NbS₄Sn (P2/m); HSE06+D3(BJ); theoretical energy gap: 0.00 eV
Nb3MoSe2Te6 (P3m1); r²SCAN-L; theoretical energy gap: 0.00 eV